DFT results

Q: What does HSE06 give for the (10-10) surface plane of MgZrSb2 (P-3m1) (t_film = 7.1 Å) (remark: doubtful: this k-mesh is coarse for a metal)?
A: The electron affinity is 4.58 eV.

Q: What does PBEsol+D3(BJ) give for a slab cut parallel to the (100) plane of CaAl2Se4 (~7 Å thick, indexed on the ordered crystal's axes)?
A: The electron affinity is 3.26 eV.

Q: What does PBEsol give for the (010) surface plane of Al2NP (Cm) (t_film = 5.2 Å)?
A: The electron affinity is 4.44 eV.

Q: What does PBEsol give for the (110) surface of pyrite-type MgTe2 (Pa-3) (12.4 Å film)?
A: The electron affinity is 3.86 eV.

Task: estimate the r²SCAN+D4 result for the (11-20) surface plane of CuBiS2 (R-3m) (t_film = 8.3 Å).
Answer: electron affinity 3.41 eV

Task: estimate the PBEsol result for the (010) surface of In5Cl3I2 (C2/m) (9.5 Å film).
Answer: electron affinity 3.38 eV

Task: estimate the r2SCAN result for the (010) surface plane of ScTaCo2Bi2 (Pmn21) (t_film = 8.6 Å).
Answer: electron affinity 4.06 eV

Q: What does HSE06 give for the (010) surface plane of Hf3BSe3 (P21/m) (t_film = 7.1 Å) (remark: doubtful)?
A: The electron affinity is 4.11 eV.